Simulation summary

hydroxylated α-cristobalite SiO2(101) (single silanols, 4.9 OH/nm²), band of the O-H stretch of weakly hydrogen-bonded OH bonded to Si (mixed with the O-H stretch of OH bonded to Si; the higher in wavenumber of 2 such; one mode per cell) at the reacting site after the step O-SiMe3* + AlMe3 → O-AlMe2* + SiMe4 (earlier: SiMe3(NMe2) binds at O-H and loses NMe2 as HNMe2), 1.6 nm² cell | r²SCAN+rVV10 (remark: such values missed their lab check in r2SCAN+rVV10; the product may have lower forms) | harmonic wavenumber 3779 cm^-1 | harmonic frequency with H replaced by D 2753 cm^-1
bare Ru(0001), gain peak (mostly the N-C stretch of CH3 bonded to N) in the infrared difference spectrum (after less before, reacting groups only, field normal to the surface, 20 cm-1 line width) of the step NMe2* → MeN=CH2* + H* (earlier: NMe2 is adsorbed alone), 1.0 nm² cell | r²SCAN+rVV10 (remark: such values missed their lab check in r2SCAN+rVV10; the product may have lower forms) | harmonic wavenumber 1109 cm^-1
a-Si3N4 with 4.3 NH2 sites/nm² and 4.3 NH sites/nm², band of the bend of NH bonded to two Si (mixed with the antisymmetric Si-N stretch of NH bonded to two Si; the 2nd highest in wavenumber of 3 such; 3 modes per cell), 1.2 nm² cell | rev-vdW-DF2 (remark: such values missed their lab check in r2SCAN+rVV10; one small patch, and a learned potential made the glass) | harmonic vibrational frequency (intensity-weighted average) 1078 cm^-1
hafnium oxide (Pca21), oxygen–oxygen complex (O_i–O_i), charge +2, at a 3-fold site of O, C1 symmetry, local vibrational mode: the highest of 3, mainly a stretch of O-O | PBEsol at r²SCAN's lattice (remark: its lab check passed, but had no case like this) | harmonic wavenumber 938 cm^-1
H-saturated Si(100)-2×1 (two H per dimer, one on each Si), band of the C-C stretch of CH bonded to two C (mixed with the bend of CH bonded to two C; the 2nd highest in wavenumber of 3 such; one mode per cell) at the reacting site after the step Si-H* + CoCp2 → Si-C5H5* + CoH(C5H5), 1.2 nm² cell | rev-vdW-DF2 (remark: the product may have lower forms) | harmonic wavenumber 1439 cm^-1
tetragonal germanium dioxide, hydrogen–vacancy complex (H_i–V_O), charge +1, C2v symmetry, local vibrational mode: the highest of 3 | r2SCAN (remark: the H fills the vacancy) | harmonic wavenumber 1302 cm^-1 | harmonic wavenumber with deuterium substituted for the hydrogen atom of the defect 955 cm^-1
AlN(10-10), with one NH2 on each top Al and one H on each top N, band of the rock of NH2 bonded to Al and Hf (mixed with the antisymmetric Al-N stretch of NH bonded to three Al; one mode per cell) at the reacting site after the step N-H* + N-Hf(NH2)3* → (N)2Hf(NH2)2* + NH3 (earlier: HfCl4 binds at N-H and loses Cl as HCl, then NH3 replaces the grafted group's Cl with NH2, releasing HCl (three times)), 0.9 nm² cell | PBEsol (remark: the product may have lower forms) | harmonic wavenumber 658 cm^-1
wurtzite gallium nitride (P63mc), sulfur–cadmium complex (S_N–Cd_Ga), charge 0, Cs symmetry, local vibrational mode: the 3rd highest of 3, mainly a stretch of Cd-S, in a phonon gap | r2SCAN (remark: its lab check passed, but had no case like this) | harmonic wavenumber 375 cm^-1 | ω_harm (³²S → ³⁴S at the defect S atom) 367 cm^-1
2H-molybdenum disulfide (P63/mmc), oxygen incorporated on the sulfur sublattice (O_S), 2H polytype, at the measured lattice, charge 0, C3v symmetry, local vibrational mode: the 2nd highest of 3, 2-fold degenerate | PBEsol (remark: may lie within the host's longitudinal optical band) | harmonic wavenumber 483 cm^-1
hydroxyl-terminated α-Al2O3(0001) (15.3 μ-OH/nm²), band of the bend of OH bonded to two Al (the 4th highest in wavenumber of 4 such; one mode per cell) at the reacting site after the step O-H* + Si(nPr)Cl3 → O-Si(nPr)Cl2* + HCl, 1.4 nm² cell | r²SCAN+rVV10 (remark: such values missed their lab check in r2SCAN+rVV10; the product may have lower forms; less sure, as it couples to atoms that were held) | harmonic wavenumber 785 cm^-1
clean (111) surface of iridium, band of the symmetric Ir-O stretch of O bonded to three Ir (one mode per cell) at the reacting site after the step OH* → O* + H* (earlier: OH is adsorbed alone), 1.0 nm² cell | r²SCAN+rVV10 (remark: such values missed their lab check in r2SCAN+rVV10; the product may have lower forms) | harmonic wavenumber 534 cm^-1 | harmonic frequency with H replaced by D 534 cm^-1
C (Fd-3m), interstitial C next to interstitial C, charge -1, C1 symmetry, local vibrational mode: the highest of 9 found about its light atoms, mainly a stretch of C-C | RPBE at r²SCAN's lattice | harmonic wavenumber 1961 cm^-1
zincblende Si0.5Ge0.5, vacancy–boron complex (V_Si–B_Si), an ordered alloy, charge 0, Cs symmetry, local vibrational mode: the 2nd highest of 3 | r2SCAN (remark: the cell may be too small; may depend on the cell's size and k-points) | harmonic wavenumber 554 cm^-1 | harmonic vibrational frequency with the defect's ¹¹B replaced by ¹⁰B 579 cm^-1
a-InGaZnO4 surface at a coverage of 6.9 OH/nm², band of the O-H stretch of hydrogen-bonded OH bonded to Ga and In (the higher in wavenumber of 2 such; one mode per cell) at the reacting site before the step O-SiH2(NEt2)* + H2O → O-SiH2(OH)* + HNEt2 (earlier: SiH2(NEt2)2 binds at O-H and loses NEt2 as HNEt2), 1.2 nm² cell | PBEsol (remark: such values missed their lab check in r2SCAN+rVV10; one small patch, and a learned potential made the glass) | harmonic wavenumber 3193 cm^-1
cubic yttrium oxide, silicon–silicon complex (Si_Y–Si_Y), charge +2, C1 symmetry, local vibrational mode: the 7th highest of 8, mainly a stretch of O-Si | r2SCAN (remark: its lab check passed, but had no case like this) | harmonic wavenumber 735 cm^-1 | harmonic LVM frequency (²⁸Si → ³⁰Si at both defect Si atoms) 730 cm^-1 | ¹⁸O-labelled mode wavenumber in the harmonic approximation (label replacing one ¹⁶O at 1.69 Å from the Si of the defect) 715 cm^-1
Mo(110), with half a layer of O in threefold hollows (2×1), band of the symmetric Mo-N stretch of NH2 bonded to two Mo (one mode per cell) at the reacting site after the step NH3 → NH2* + H* (NH3 dissociates at a bond to H), 1.1 nm² cell | r²SCAN+rVV10 (remark: such values missed their lab check in r2SCAN+rVV10; the product may have lower forms) | harmonic wavenumber 517 cm^-1 | harmonic frequency with H replaced by D 489 cm^-1